- c-BN, interstitial B (B_i), charge +1: r2SCAN (remark: such values missed their lab check, which had only other elements) initial-state B 1s binding-energy shift from the perfect crystal (one atom 0.0 Å from the defect's centre) -0.82 eV, initial-state B 1s binding-energy shift from the perfect crystal (one atom 1.4 Å from the defect's centre) -0.82 eV, initial-state B 1s binding-energy shift from the perfect crystal (mean over 4 atoms 2.2 Å from the defect's centre) 0.76 eV, initial-state B 1s binding-energy shift from the perfect crystal (one atom 2.6 Å from the defect's centre) 0.97 eV, initial-state B 1s binding-energy shift from the perfect crystal (mean over 3 atoms 2.7 Å from the defect's centre) 0.97 eV